Calculated properties

[ωB97M-V without VV10//ωB97X-D3(BJ)] gaseous Ni(MeCp)(allyl), name: (allyl)(methylcyclopentadienyl)nickel: dipole moment = 0.58 D
[r²SCAN+rVV10] SiO₂ glass, one triplet O2 molecule, at the critical doorway of a single cell, a ring made of 7 Si and 7 O, centred 2.25 Å from the nearest atom in the unperturbed glass structure, O–O closest approach of 2.52 Å (remark: a learned potential made the glass; the search can miss sites where the gas takes an electron or reacts): jump distance = 4.7 angstrom, maximum net displacement of a glass atom in the jump over the barrier = 0.1 angstrom, activation energy for that single hop out of the shallower well (coarser computational settings) = 0.55 eV, single-hop migration barrier from the deeper site (coarser settings) = 0.74 eV
[harmonic transition-state theory on RPBE//rev-vdW-DF2] *SiHCH₃ → *SiCH₃ + *H on NbSi₂(101̄2) (Si-terminated): log10(k1/s⁻¹), forward step, T = 200 °C = 13.0, log10(k1/s⁻¹), forward step, T = 300 °C = 13.1, log10(k1/s⁻¹), forward step, T = 400 °C = 13.1, log10 of the reverse reaction rate per site in s⁻¹ at unit coverages and 300 °C = 9.8
[rev-vdW-DF2//r²SCAN+rVV10] bare TiN(100) slab, reaction [C5H4N]* + Ru(EtCp)2 → EtCp* + [C5H4N]Ru(EtCp)* (Ru(EtCp)2 = bis(ethylcyclopentadienyl)ruthenium) at a full inhibitor layer of pyridine (bound by pyridine → C5H4N* + ½ H2; 4.5 per nm²), less one molecule per cell,, in-plane cell area 1.78 nm² (remark: not checked against measurements; a structure isn't fully relaxed; from a constrained structure, not a true saddle; its electronic state is in doubt): ETS − EIS, with the adsorbed state as initial state (IS) = 6.17 eV
[CCSD(T)//PBE0-D3(BJ)] gas-phase reaction GaH2(NHtBu) → GaH2 + NHtBu (remark: not checked against measurements): DH_298 (bond dissociation enthalpy) = 375.2 kJ/mol
[r²SCAN+rVV10] hydrogenated amorphous silicon, with 10% H (modelled as H12Si108), reaction Si-Si + H2O → Si-OH + H-Si of one molecule with one Si-Si bond, at one 2.43 Å bond picked for a low transition state and for a low product, with the attacked Si bonded to 4 Si, and the leaving Si to 4 Si at angles of 62°, 91° and 119° to the bond, at the transition state (remark: a learned potential made the glass; the highest of 2 saddles): net Bader charge of the silicon atom under attack = 0.24 e, Bader charge on the leaving Si atom = -0.28 e, Bader charge q of the O from the incoming molecule = -1.42 e, partial charge (Bader) on the transferred H = 0.61 e
[rev-vdW-DF2//r²SCAN+rVV10] Cu2O(100) with 5.6 bridging OH per nm² (a model of copper's native oxide), carrying the product of O-H* + Ru(PhEt)(Et-chd) → O-Ru(PhEt)(Et-chd·H)*, reaction Ru(PhEt)(Et-chd·H)* + H2 → RuH(PhEt)(Et-chd·H)* + H* (with that H on an atom that held the fragment), in-plane cell area 1.43 nm² (remark: not checked against measurements; a product has no bond to the surface, and might desorb; other bonds change too): adsorbed-product state energy with respect to the isolated reactants = -1.00 eV
[r²SCAN] a-InGaZnO (In:Ga:Zn = 1:2:1), O atom (bonded to 1 In, 2 Ga and 1 Zn; 3.02 Å from the defect) at interstitial H (charge +1; as a hydroxyl; nearest metals Zn at 2.4 Å, Zn at 2.5 Å, Zn at 2.7 Å, Ga at 3.1 Å and Ga at 3.1 Å) (remark: not checked against measurements; a learned potential made the glass; without the cell's charged background, about 0.2 eV higher per unit of positive charge; with the core hole its sign may differ): initial-state chemical shift of the O 1s binding energy from its mean in the defect-free film = 0.66 eV, change in the atom's initial-state O 1s binding energy on introducing the defect = 0.04 eV
[r²SCAN-D4//PBE0-D3(BJ)] the gas-phase reaction Mo(NEtMe)6 + H2O → Mo(NEtMe)5(OH) + HNEtMe (remark: not checked against measurements): enthalpy of reaction at 298 K = -42.1 kJ/mol
[r²SCAN on HSE06 geometries] 3C-SiC (#216), vacancy–N defect pair (VSi–NC), 3C polytype, charge 0, spin 3/2, about C3v symmetry, nucleus: C with 4 Si at 1.88 to 1.90 Å, 2.91 Å from the atom with the most spin, mean of 3 alike (remark: a state with opposed spins is lower; not HSE06's ground state; in a test radical the isotropic part was over 25% off the all-electron value): isotropic HFCC for ¹³C = 7.16 MHz, anisotropic ¹³C HFC A_aniso (A∥ = A_iso + 2A_aniso) = 1.75 MHz
[rev-vdW-DF2] gaseous TiC10H27N3Si, the monomer of Ti2(C6H15NSi)2(NMe2)4 (C6H15NSi has SMILES CC[Si]([N-2])(CC)CC), from the crystal with space group P21/c, 2 formula units per primitive cell: dipole moment = 3.35 D
[r²SCAN ΔSCF on r²SCAN+rVV10 geometries] surface-hydroxylated m-HfO₂(1̄11) (2.3 OH_t and 2.3 OH_br per nm²), N atom (bonded to N and C; accepting an H bond from O) of intact adsorbed benzotriazole, surface coverage 0.76 nm⁻² (remark: not checked against measurements): core-level N 1s binding-energy shift (relative to N bonded to N and C in gaseous benzotriazole) = -0.29 eV, initial-state part of the N 1s shift (relative to N bonded to N and C in gaseous benzotriazole) = 1.02 eV, final-state (screening) part of the N 1s shift (relative to N bonded to N and C in gaseous benzotriazole) = -1.31 eV
[r²SCAN on PBEsol geometries] Al₃Nb (#139), chemical (antisite) disorder, DO22 structure, LRO = 0.00, vs. 1 when fully ordered and 0 for random site occupancy (remark: a cell changed shape, which a film might not allow): approximate Al share of the projected DOS at the Fermi level = 21 %, approximate Nb share of the projected DOS at the Fermi level = 79 %
[r²SCAN] diamond cubic Si, N–S defect pair (Nᵢ–S_Si), charge +1, Cs symmetry, local vibrational mode: the highest of 3: proportion of the vibrational mode's kinetic energy localised on the nitrogen of the defect = 0.81, kinetic energy fraction of the mode localized on a Si neighbor at 1.71 Å from the defect N = 0.08, kinetic energy fraction of the mode localized on a Si neighbor at 1.73 Å from the defect N = 0.06, kinetic energy fraction of the mode localized on a Si neighbor at 1.76 Å from the defect N = 0.04, angular deviation from ⟨111⟩ of the motion of the nitrogen atom in the defect = 10 degrees
[HSE06 on r²SCAN geometries] a-InGaZnO (In:Ga:Zn = 2:1:2), O atom (bonded to 2 In, 1 Ga and 1 Zn; 3.57 Å from the defect) at interstitial H (charge +1; as a hydroxyl; nearest metals Zn at 2.4 Å, In at 2.5 Å, Ga at 2.5 Å, Ga at 2.5 Å and Zn at 2.6 Å) (remark: such values missed their lab check; a learned potential made the glass; the sign means little, as η is near 1): ¹⁷O quadrupole coupling constant (C_Q) = -2.38 MHz
[B2GP-PLYP-D3(BJ)//ωB97X-D3(BJ)] dissociative (e,2e) ionization of gas-phase InCl₃(NH₃) to NH₃⁺ and neutral InCl₃ (remark: not checked against measurements): thermodynamic energy threshold E_thr at 0 K = 11.30 eV
[ωB97M-V/SMD//B3LYP-D4] hydrolysis of the Si–O bond in SiH₂(OH)–OSiH₃ (hydrogen silsesquioxane cluster model) in water, associative pathway in pure water, 3 extra explicit H2O (remark: this method missed its lab check): gas-phase electronic contribution to ΔG‡ at 25 °C = 30.5 kJ/mol, solvation contribution to the Gibbs free energy of activation (implicit solvent, 25 °C) = -7.2 kJ/mol, ΔZPE term of the free-energy barrier ΔG‡ at 25 °C = 13.2 kJ/mol, thermal enthalpy part of the Gibbs energy barrier at 25 °C = -6.0 kJ/mol, entropic barrier −TΔS‡ at 25 °C = 55.9 kJ/mol
[r²SCAN] amorphous oxide of Ga and Zn in the atomic ratio 1:5, Zn atom (bonded to 3 O and 1 H; to 4 O without the defect; 2.12 Å from the defect) at an O vacancy holding one H (charge +1; as H on metal; the missing O was bonded to 1 Ga and 3 Zn; nearest metals Zn at 1.5 Å, Zn at 2.1 Å, Zn at 2.1 Å, Ga at 2.4 Å and Zn at 3.4 Å) (remark: not checked against measurements; a learned potential made the glass; without the cell's charged background, about 0.2 eV higher per unit of positive charge; with the core hole its sign may differ): initial-state chemical shift of the Zn 1s binding energy from its mean in the defect-free film = 0.73 eV, change in the atom's initial-state Zn 1s binding energy on introducing the defect = 0.88 eV
[r²SCAN+rVV10//rev-vdW-DF2] surface reaction WOI_ads → WI_ads + O_ads on single-crystal W(110) (remark: this method puts whole depositions too far uphill; a pose with a barely broken bond is lower): reaction energy with each species adsorbed separately = 0.13 eV
[ωB97X-D3(BJ)] reactant complex (RC) for the ligand-exchange reaction IrF₆ + Si₂H₆ → IrHF₅ + SiH₃SiH₂F in the gas phase, on the quartet potential energy surface: Si–F separation for the bond created by the reaction = 1.97 angstrom, Si-F MBO (bond formed on reaction) = 0.46
[r²SCAN] wurtzite AlN, Li substituting for Al (LiAl), net charge -2 e: off-centre shift of lithium relative to the lattice site = 0.01 angstrom
[collision theory for hard spheres 5 Å across] gas-phase ligand exchange between Al(C₂H₅)₃ and Al(CH₃)₃ to form Al(C₂H₅)₂(CH₃) and Al(C₂H₅)(CH₃)₂ (remark: not checked against measurements; no saddle was found, and the real rate may be far lower): common logarithm of an upper bound on the second-order rate coefficient in cm³ molecule⁻¹ s⁻¹ at 100 °C in the infinite-pressure limit = -9.5, common logarithm of an upper bound on the second-order rate coefficient in cm³ molecule⁻¹ s⁻¹ at 200 °C in the infinite-pressure limit = -9.5, common logarithm of an upper bound on the second-order rate coefficient in cm³ molecule⁻¹ s⁻¹ at 300 °C in the infinite-pressure limit = -9.4, common logarithm of an upper bound on the second-order rate coefficient in cm³ molecule⁻¹ s⁻¹ at 400 °C in the infinite-pressure limit = -9.4
[r²SCAN] Si3Ge (P-4m2) with As on 0.694% of the Si sites (2.5×10²⁰ cm⁻³), ordered alloy, periodic array of neutral dopants, site beside 2 Si and 2 Ge, at the undoped r2SCAN lattice, site symmetry mm2 (remark: not checked against measurements; another form is close in energy, and other methods may prefer it): ⟨dNN⟩ around As = 2.457 angstrom, min. NN distance of As = 2.427 angstrom, longest first-neighbour distance around the arsenic atom = 2.486 angstrom, deviation of the arsenic position from the ideal site = 0.00 angstrom, average distance from the original host atom to its nearest neighbors before substitution = 2.379 angstrom
[r²SCAN] silicon-doped InAs (F-43m) with a dopant concentration of 6.6×10²⁰ atoms/cm³ (3.7% of the arsenic replaced), ordered neutral dopants, lattice constants fixed at pristine r2SCAN+rVV10 values (remark: the same calculation in HSE06 missed its lab check): Δm*_opt/m*_opt due to SOC (undoped host, rigid bands, same p) = 23 %
[r²SCAN-D4//ωB97X-D3(BJ)] gaseous GeClBr, name: bromochlorogermylene (remark: not checked against measurements): first adiabatic ionization energy = 9.73 eV, VEA = 1.35 eV, adiabatic electron affinity = 1.61 eV, first VDE of the corresponding monoanion = 1.78 eV
[scalar-relativistic CCSD(T)] two-atom system of uncharged Ag and Cs in free space, lowest-lying state found, central collision (b = 0), energy in the centre-of-mass frame (remark: not checked against measurements): r_min at 1 eV = 2.231 angstrom, r_min at 3 eV = 2.060 angstrom, r_min at 10 eV = 1.796 angstrom, r_min at 30 eV = 1.529 angstrom, r_min at 100 eV = 1.240 angstrom, r_min at 300 eV = 0.994 angstrom
[PW6B95-D3(BJ)//ωB97X-D3(BJ)] gas-phase protolysis MoH2Cp2 + HCl → MoHCp2Cl + H2 (remark: the same calculation in ωB97M-V missed its lab check on transition metals' reaction enthalpies): ΔH_rxn at 298 K = -55.4 kJ/mol
[harmonic transition-state theory on optB88-vdW//rev-vdW-DF2] surface reaction Al(C₂H₅)₂I_ads → Al(C₂H₅)₂_ads + I_ads on Al₃Sc(111), Al/Sc termination (remark: the same calculation in rev-vdW-DF2 missed its lab check on barriers; an adsorbate has partly split; no saddle, as the path falls straight to the products): log10(k1/s⁻¹), forward step, T = 200 °C = 11.8, log10(k1/s⁻¹), forward step, T = 300 °C = 11.9, log10(k1/s⁻¹), forward step, T = 400 °C = 11.9
[scalar-relativistic PBE0] two-atom system of uncharged Y and Sb in free space, collision treated classically, repulsive wall only, lowest state found, as a function of relative translational energy (remark: not checked against measurements): momentum transfer cross-section σmt at a collision energy of 100 eV = 5.53 Å², momentum transfer cross-section σmt at a collision energy of 300 eV = 3.40 Å², momentum transfer cross-section σmt at a collision energy of 1000 eV = 1.86 Å², momentum transfer cross-section σmt at a collision energy of 3000 eV = 0.992 Å²
[r²SCAN] polar orthorhombic (Pca21) ZrO2 with Gd on 6.25% of the cation sites and compensating vacancies on 1.56% of the O sites, stress-free, one quasi-random Zr30Gd2O63 cell, single domain, axis 1 the long one and 3 along the polarization as counted from fluorite (remark: not checked against measurements): stiffness coefficient C44 = 74 GPa, stiffness coefficient C55 = 72 GPa, stiffness coefficient C66 = 106 GPa
[r²SCAN] HfZrO₄ (#65), Cr substituting for Hf (CrHf): Cr local moment for q = +1 (PAW sphere) = 1.18 μB, Cr local moment for q = 0 (PAW sphere) = 1.94 μB, Cr local moment for q = -1 (PAW sphere) = 2.65 μB, Cr local moment for q = -2 (PAW sphere) = 3.29 μB, Cr local moment for q = -3 (PAW sphere) = 3.49 μB
[optB88-vdW//rev-vdW-DF2] ring-opening reaction of cyclo[C(CH₂CH₃)(O)CHCHCHCH]* to adsorbed CH₃CH₂C(O)CHCHCHCH over Mo(110) (remark: the same calculation in rev-vdW-DF2 missed its lab check): activation energy from the adsorbed reactant = 0.69 eV